DFT results

Crystal; Symmetry; Case; Functional; Electronic density of states near the Fermi level (within about 0.4 eV) [states/eV per atom]
NbWS₂Te₂; -; neutral antisite S on the Te sublattice (S_Te) (next to 2 Nb and 1 W) in a sheet, 36-atom cell; r2SCAN; 0.475
YPd₆Sb; P4/mmm, #123; -; AM05; 0.451